Computed values

Br2 Cu1 F2 Sb1 (space group P4mm) / PBE+D3(BJ) / density of states within about 0.2 eV of the Fermi level: 0.117 states/eV per atom
PtAu (space group P4/mmm) / r2SCAN / density of states within about 0.2 eV of the Fermi level: 0.681 states/eV per atom